{"compound": "(101) surface of α-cristobalite SiO2 with 4.9 Q³ silanols/nm²", "system": "band of the Si-O stretch of OH bonded to Hf and Si (one mode per cell) at the reacting site before the step O-HfCl3* + H2 → O-HfHCl2* + HCl (earlier: HfCl4 binds at O-H and loses Cl as HCl), in-plane cell area of 1.6 nm²", "method": "HSE06-D3(BJ)", "remark": "such values missed their lab check in r2SCAN+rVV10; less sure, as it couples to atoms that were held", "vibrational frequency in the harmonic approximation [cm⁻¹]": 838}